P at the Σ3 symmetric tilt boundary with (112) boundary plane and [1-10] tilt axis in fcc Rh, areal solute density 1/0.71 nm⁻²
functional: RPBE
remark: the same calculation in r2SCAN missed its lab check
segregation energy from a substitutional site in bulk Rh (negative if bound) (most stable site): -1.40 eV